DFT results

Within LDA, CuAsSe2 (Pna21) (remark: doubtful: the gap is so narrow that the bands may be inverted) is found to have a hole mass (harmonic mean over directions) of 0.709 m_e.
Within SOGGA, AlMgY(10$\bar{1}$0) (P6$_{3}$/mmc, #194) (film thickness 8.7 Å) is found to have a work function of 3.50 eV.
Al$_{4}$Ti$_{2}$Y(100) (I4/mmm, #139) (film thickness 10.3 Å) was studied in PET-OMat-S (machine-learned potential), where its surface energy equals 1.63 J/m2.
Zr substituting for Hf in HfTiNi2Ge4 (P4mm) (1 in 4) was studied in GGA-PBEsol, where its substitution energy equals -0.30 eV.